## Fm-3m Al(100) on R-3m Sr3V2O8(0001), fit 2
r2SCAN+rVV10 results
remark: this method failed a lab check: work of separation
ideal work of separation: 0.659 J/m^2

## SrTiO3(100) with a KF(100) overlayer, fit 3
r2SCAN+rVV10 results
ideal work of separation: 1.45 J/m^2
d_min (film–substrate): 2.05 Å
interface dipole potential: -2.32 eV

## ZrS2/MoSSe vdW heterojunction
HSE06 with r2SCAN's spin-orbit shift results
theoretical E_g(MoSSe): 1.94 eV
theoretical E_g(ZrS2): 1.98 eV

## MgI2(01-11) on SrWO4(101)
r2SCAN+rVV10 with HSE06 band edges results
hole barrier from MgI2 into SrWO4: 2.14 eV
electron barrier from SrWO4 into MgI2: 0.325 eV